Calculated properties

crystal  space group  system  observed  theory  remark  result
indium(I) sulfide (10-17) surface  R-3m, No. 166  -  -  r²SCAN+rVV10  perhaps lowered by a distortion  surface energy per unit area 0.40 J m⁻²
kesterite copper zinc germanium sulfide  I-4, No. 82  temperature: 300  -  derived from AMSET without the carriers' screening of phonons (r²SCAN's bands fitted to HSE06's, with spin-orbit coupling), and from the phonons' Boltzmann equation (r²SCAN)  -  ZT_max (n-type, T = 600 K, κph scaled from 300 K) 0.108
Sc5AsSe4  I4/m, No. 87  -  -  r²SCAN with the coupling to phonons  -  r2SCAN Sommerfeld coefficient 21.23 mJ/(mol K²)
Hf2CuGa3  Cm, No. 8  -  -  DFT-r2SCAN  -  ratio of the second-largest to the largest principal plasma energy 0.82; total solar absorptance of a smooth, flat surface 47 %; T_vis (daylight, 10 nm thick film) 25 %; plasmonic figure of merit −ε′/ε″ at 633 nm 0.00; R at 633 nm 48 %; ΔR between polarizations at 633 nm 5 points
Mg2Ga2Se5  P-3m1, No. 164  -  -  rev-vdW-DF2  -  ρ_calc 4.54 g cm⁻³; energy above the convex hull of competing phases 9 meV/atom
La2Mg2Al15  R-3m, No. 166  -  -  DFT-r2SCAN  -  net magnetic moment μ 0.00 μB per atom
Cs2Zn3SnP4  C222  -  -  DFT-HSE06  -  computed minimum direct band gap 0.90 eV
Ca3Sb2  Ia-3  -  -  DFT-HSE06  -  mean atomic volume 39.4 A^3/atom
Hf3C2N  Immm, No. 71  -  -  DFT-r2SCAN  -  majority-minus-minority spin polarisation of the current 0.00 %; ħω_p (minimum over directions) 5.58 eV; maximum plasma frequency over all directions 6.11 eV; ρλ product 14.1 10⁻¹⁶ Ω m²; resistivity–mean free path product along the most favorable axis 13.0 10⁻¹⁶ Ω m²; (ρλ)_max (worst axis) 14.9 10⁻¹⁶ Ω m²
pyrite-type tin dioxide  Pa-3, No. 205  -  SnO2 (P42/mnm): band gap = 3.6 eV (bulk); SnO2 (tetragonal, P42/mnm): band gap = 3.54 eV (300 K), density = 7 g/cm³  DFT-HSE06  -  computed minimum direct band gap 2.79 eV; computed Eg (with SOC) 2.68 eV; ρ_calc 7.61 g cm⁻³; energy above the convex hull of competing phases 115 meV/atom
Ti4GaC2  P63/mmc, No. 194  -  -  r²SCAN+rVV10  -  incompressibility 154 GPa
Cu2CdSiSe4  Pmn21, No. 31  -  -  r²SCAN+rVV10  -  ρ_calc 5.48 g cm⁻³; energy above the convex hull of competing phases -1 meV/atom; cohesive energy per atom 3.61 eV/atom
Ba3Ag2  R-3, No. 148  -  -  r²SCAN+rVV10  -  mean atomic volume 39.8 A^3/atom
NdIrGe  Pnma, No. 62  -  -  DFT-r2SCAN  -  incompressibility 130 GPa
Bi4Te  P-3m1, No. 164  -  -  HSE06+D3  -  computed E_gap 0.00 eV
GaAlSb2  I-42d, No. 122  -  -  r²SCAN+rVV10  -  computed minimum direct band gap 1.28 eV